Calculated properties

LiAl₇O₂N₆ (P2/m) by r²SCAN => volume 10.4 A^3/atom
Ta₂Ru₂SnTe (tantalum ruthenium tin telluride) (I-42d), (114)-oriented surface by r²SCAN (remark: may be polar) => specific surface energy 2.01 J m⁻²
BaSiH₄ (Pnma) by r²SCAN => volume 14.5 A^3/atom
BaPt4P6 (R-3) by r²SCAN => bulk modulus 150 GPa